Relaxed structures from a DFT study of the aqueous cleavage of the Si-N bond of Si(NH2)2(OH)-NH2 (a cluster model of silicon nitride) by HF with H3PO4; 3 further explicit waters, its parts already together

They can include metastable forms and fragments. Learned potentials proposed many of the starting structures.

The reactants' complex (1 F, 17 H, 3 N, 8 O, 1 P and 1 Si atoms, singlet), relaxed in B3LYP-D4 in a continuum of water:
31
pbc="F F F"
N -0.305 -3.317 -0.642
Si -0.666 -2.049 0.399
N -1.335 -2.603 1.844
O -1.423 -0.91 -0.503
N 0.821 -1.143 0.984
F -2.06 1.274 0.606
O 0.085 -0.382 -2.658
P 1.083 0.822 -2.33
O 2.16 0.677 -3.506
O 1.809 0.571 -1.037
O 0.355 2.138 -2.462
O 1.481 2.416 1.007
O -0.307 0.939 2.57
O -0.65 3.043 -0.324
H 0.078 -4.199 -0.314
H -0.185 -3.187 -1.644
H -1.325 -2.044 2.695
H -2.094 -3.281 1.848
H -1.708 -0.037 -0.077
H 0.557 -0.451 1.718
H 1.54 -1.758 1.382
H -1.302 2.31 0.044
H -0.575 -0.547 -1.929
H 1.834 0.943 -4.382
H 1.262 -0.585 0.214
H 1.017 1.911 1.71
H 1.705 1.744 0.318
H -0.645 0.954 3.477
H -1.079 1.102 1.972
H -0.309 2.704 -1.241
H 0.182 2.947 0.261

The products' complex (1 F, 17 H, 3 N, 8 O, 1 P and 1 Si atoms, singlet), relaxed in B3LYP-D4 in a continuum of water:
31
pbc="F F F"
N -1.533 2.043 -1.744
Si -0.173 0.641 -1.684
N 1.203 -0.707 -1.826
O 0.723 1.631 -0.738
N -3.691 0.011 -0.289
F -0.066 0.818 -3.315
O 4.442 -0.643 1.732
P 2.911 -0.333 1.351
O 2.95 0.887 0.474
O 2.248 -1.553 0.762
O 2.289 -0.004 2.782
O -0.348 0.088 2.795
O -0.434 -1.99 1.077
O -1.22 -0.481 -1.114
H -2.348 1.793 -2.314
H -1.151 2.906 -2.145
H 0.875 -1.513 -2.367
H 2.035 -0.355 -2.311
H -3.736 0.71 0.456
H -4.341 0.317 -1.018
H -4.074 -0.855 0.099
H 0.549 -1.928 0.995
H 1.576 1.325 -0.317
H -0.724 -0.14 3.659
H -1.884 2.291 -0.813
H -0.514 -0.703 2.214
H 1.533 -1.073 -0.911
H 4.562 -1.451 2.259
H 1.282 0.05 2.806
H -2.18 -0.246 -0.822
H -0.759 -1.537 0.266

An intermediate (1 F, 17 H, 3 N, 8 O, 1 P and 1 Si atoms, singlet), relaxed in B3LYP-D4 in a continuum of water:
31
pbc="F F F"
N -1.744 -3.005 -1.828
Si -1.028 -1.959 -0.345
N -0.336 -1.068 1.224
O 0.316 -1.68 -1.24
N -2.403 -0.917 -0.386
F -1.034 -3.356 0.523
O 0.264 1.67 0.728
P 1.227 1.71 -0.443
O 0.501 2.301 -1.73
O 2.329 2.841 -0.245
O 1.88 0.381 -0.744
O 1.438 1.528 3.169
O 3.698 2.5 1.987
O -1.768 1.106 -2.321
H -2.627 -0.336 0.42
H -1.908 -2.436 -2.665
H -0.167 -0.048 1.08
H -0.963 -1.157 2.031
H 0.931 -0.924 -1.012
H -3.266 -1.221 -0.834
H -1.085 -3.741 -2.105
H 4.376 1.811 1.912
H 2.968 2.094 2.523
H -0.37 1.843 -1.949
H -2.628 -3.475 -1.608
H 0.961 1.55 2.298
H 0.56 -1.472 1.515
H -2.506 1.735 -2.307
H 2.899 2.707 0.575
H -1.995 0.426 -1.634
H 1.478 0.59 3.409

An intermediate (1 F, 17 H, 3 N, 8 O, 1 P and 1 Si atoms, singlet), relaxed in B3LYP-D4 in a continuum of water:
31
pbc="F F F"
N -1.569 -0.729 1.944
Si 0.283 -0.998 1.411
N 2.17 -1.097 0.919
O 0.263 -2.659 1.857
N 0.274 0.88 0.917
F 0.771 -0.489 2.967
O -1.213 1.708 -1.509
P -0.292 1.28 -2.624
O -0.105 -0.302 -2.57
O -0.989 1.499 -4.06
O 1.036 1.975 -2.718
O 2.725 1.32 -0.703
O -0.183 -1.374 -0.217
O -3.128 0.184 -0.362
H -1.971 -1.614 2.264
H -2.168 -0.393 1.165
H 2.502 -0.338 0.302
H 2.348 -1.976 0.426
H 0.499 -2.82 2.78
H 0.086 1.473 1.729
H 1.174 1.201 0.525
H -1.884 1.125 -4.122
H -1.674 -0.068 2.719
H -0.128 -0.694 -1.634
H 2.776 -1.095 1.745
H 3.304 2.071 -0.507
H 2.157 1.606 -1.468
H -2.461 0.749 -0.832
H -0.308 -2.323 -0.358
H -3.874 0.774 -0.18
H -0.421 1.124 0.192

An intermediate (1 F, 17 H, 3 N, 8 O, 1 P and 1 Si atoms, singlet), relaxed in B3LYP-D4 in a continuum of water:
31
pbc="F F F"
N 0.268 -0.613 2.066
Si -0.235 -2.053 1.192
N 1.171 -3.096 2.131
O 0.631 -2.346 -0.204
N -1.415 -3.167 1.744
F -1.473 -1.126 0.355
O -0.37 1.54 -3.429
P 0.041 0.733 -2.161
O 0.228 -0.714 -2.441
O 1.305 1.473 -1.608
O -1.121 0.977 -1.099
O -1.46 3.702 -0.417
O -0.754 4.044 -3.026
O 2.213 0.703 0.645
H -0.447 0.108 2.154
H 0.698 -0.741 2.982
H 1.241 -4.047 1.758
H 1.02 -3.186 3.141
H 0.401 -1.815 -0.997
H -1.234 -3.956 2.356
H -2.403 -3.043 1.549
H -1.301 0.194 -0.506
H -0.527 2.55 -3.304
H 2.096 -2.672 2.005
H 1.668 1.14 -0.698
H -0.768 3.986 0.2
H -1.367 2.728 -0.472
H -1.032 4.046 -2.072
H -1.516 4.386 -3.52
H 1.506 0.195 1.162
H 2.936 0.071 0.511

An intermediate (1 F, 17 H, 3 N, 8 O, 1 P and 1 Si atoms, singlet), relaxed in B3LYP-D4 in a continuum of water:
31
pbc="F F F"
N -3.017 -0.95 -1.771
Si -1.642 -0.095 -1.223
N -0.383 0.64 -2.225
O -1.306 -0.015 0.442
N -0.612 -1.792 -1.239
F -2.486 1.389 -1.183
O 1.94 3.575 1.099
P 1.263 2.176 0.687
O 1.256 2.238 -0.895
O 2.15 1.036 1.145
O -0.134 2.204 1.245
O -0.512 -1.677 2.063
O 2.118 -1.265 -0.334
O 1.48 -0.577 3.114
H -3.902 -0.485 -1.943
H -3.048 -1.943 -1.977
H 0.219 0.017 -2.764
H -0.745 1.35 -2.863
H -0.992 0.873 0.784
H 0.367 -1.639 -0.93
H -0.572 -2.226 -2.166
H 1.244 -0.066 3.904
H 2.893 3.623 0.916
H 0.619 1.57 -1.379
H -1.01 -2.494 -0.609
H -1.21 -1.832 2.722
H -0.883 -0.964 1.333
H 2.699 -1.126 -1.096
H 2.149 -0.413 0.168
H 1.749 0.098 2.421
H 0.308 -1.229 2.554

An intermediate (1 F, 17 H, 3 N, 8 O, 1 P and 1 Si atoms, singlet), relaxed in B3LYP-D4 in a continuum of water:
31
pbc="F F F"
N 0.851 -0.119 3.095
Si 1.271 -0.402 1.216
N -0.079 -1.466 1.039
O 1.166 1.226 1.012
N 1.799 -0.714 -0.617
F 2.732 -0.971 1.696
O -1.479 1.881 -1.522
P -1.725 0.401 -1.642
O -2.178 -0.215 -0.241
O -3.061 0.263 -2.524
O -0.603 -0.426 -2.214
O 1.188 2.395 -1.391
O -1.278 2.717 1.158
O -0.387 -3.093 -1.619
H 1.505 0.544 3.523
H -0.087 0.275 3.232
H -0.517 -1.857 1.873
H -0.063 -2.179 0.303
H 1.267 1.645 0.113
H 2.101 -1.681 -0.773
H 2.583 -0.12 -0.902
H -1.46 2.484 0.221
H 0.897 -0.977 3.657
H -1.422 -0.636 0.277
H -3.326 -0.657 -2.698
H 1.336 3.35 -1.313
H 0.21 2.29 -1.519
H -1.268 -3.495 -1.606
H -0.45 2.231 1.333
H -0.541 -2.155 -1.886
H 1.018 -0.536 -1.28

An intermediate (1 F, 17 H, 3 N, 8 O, 1 P and 1 Si atoms, singlet), relaxed in B3LYP-D4 in a continuum of water:
31
pbc="F F F"
N 2.189 2.394 -0.515
Si 1.223 1.085 0.569
N 1.425 -0.199 -0.849
O 2.675 0.499 1.238
N -0.416 1.697 -0.28
F 0.969 2.266 1.741
O -3.083 -1.165 -0.311
P -2.035 -1.633 -1.312
O -2.953 -2.14 -2.577
O -1.146 -0.503 -1.834
O -1.221 -2.839 -0.85
O -2.311 0.253 1.726
O 0.201 -0.093 1.489
O 0.497 -2.587 1.083
H 1.899 2.483 -1.496
H 2.109 3.331 -0.105
H 1.826 -1.067 -0.48
H 2.055 0.096 -1.601
H 2.85 0.814 2.135
H -1.11 1.953 0.43
H -0.854 0.956 -0.875
H 0.353 -1.106 1.384
H 3.19 2.171 -0.526
H -2.416 -2.484 -3.308
H 0.511 -0.45 -1.298
H -2.653 -0.308 0.954
H -2.674 -0.148 2.53
H 0.2 -3.132 1.827
H -0.806 0.055 1.634
H -0.185 -2.724 0.345
H -0.309 2.528 -0.869

An intermediate (1 F, 17 H, 3 N, 8 O, 1 P and 1 Si atoms, singlet), relaxed in B3LYP-D4 in a continuum of water:
31
pbc="F F F"
N 2.037 -0.655 2.482
Si 1.925 -0.442 0.566
N 0.75 -1.841 0.457
O 1.384 1.063 0.796
N 1.926 -0.343 -1.339
F 3.499 -0.858 0.508
O -2.963 0.762 -1.623
P -1.826 -0.236 -1.729
O -1.556 -0.945 -0.389
O -2.267 -1.402 -2.79
O -0.552 0.325 -2.354
O -1.737 0.403 1.949
O -2.313 2.618 0.277
O 0.176 2.557 -0.978
H 2.676 0.043 2.879
H 1.134 -0.507 2.95
H 0.525 -2.307 1.343
H 1.071 -2.583 -0.178
H 0.977 1.644 0.077
H 2.277 -1.194 -1.792
H 2.542 0.414 -1.658
H -2.632 2.009 -0.439
H 2.387 -1.571 2.787
H -0.21 -1.492 0.049
H -3.088 -1.852 -2.532
H -1.713 -0.113 1.1
H -2.523 0.081 2.415
H -0.664 2.738 -0.49
H -2.125 1.991 1.01
H -0.092 1.835 -1.603
H 0.975 -0.14 -1.752

The reactants' complex (1 F, 17 H, 3 N, 8 O, 1 P and 1 Si atoms, singlet), relaxed in B3LYP-D4 in a continuum of water:
31
pbc="F F F"
N 0.312 -0.647 1.834
Si -0.012 -2.249 1.309
N 1.668 -2.793 0.77
O -0.923 -2.332 -0.024
N -0.634 -3.292 2.471
F -2.439 0.598 1.411
O 0.144 1.833 -2.525
P -0.296 0.875 -1.359
O -0.277 -0.544 -1.877
O 0.846 1.071 -0.263
O -1.63 1.315 -0.771
O -2.19 3.984 -0.512
O 0.004 4.382 -2.051
O 2.159 -1.773 -1.79
H -0.51 -0.136 2.169
H 1.075 -0.523 2.505
H 1.715 -3.814 0.654
H 2.408 -2.549 1.442
H -0.724 -1.705 -0.778
H -0.379 -3.215 3.453
H -1.01 -4.21 2.24
H -2.096 0.876 0.506
H 0.118 2.832 -2.33
H 1.941 -2.377 -0.162
H 0.725 0.455 0.526
H -2.111 4.217 0.425
H -2.031 3.009 -0.55
H 0.755 4.697 -1.524
H -0.774 4.391 -1.435
H 1.311 -1.278 -1.916
H 2.855 -1.102 -1.848
